r2SCAN predicts that an O atom (bonded to 1 In and 2 Zn; 3.18 Å from the defect) at an O vacancy holding two H (charge 0; as two H on metals; the missing O was bonded to 2 In and 2 Zn; nearest metals Zn at 2.1 Å, In at 2.2 Å, Zn at 2.6 Å, In at 3.2 Å and Ga at 3.4 Å) in a-InGaZnO₄ at a low density of 5.24 g/cm³ (remark: such values missed their lab check; a learned potential made the glass; includes a lasting rearrangement of the glass) has a ¹⁷O quadrupole coupling constant (C_Q) of 4.53 MHz and an asymmetry parameter η of the electric field gradient tensor of 0.35.